Computed values

DFT (r2SCAN) run on claudetite II (As2O3) in P21/c finished: density = 4.03 g/cm³, energy above competing phases = -118 meV/atom, cohesive energy = 4.12 eV/atom [experimental value: density = 4020 kg/m³ (monoclinic (claudetite II)), cohesive energy = 4.1007 eV per atom (claudetite, 0 K)]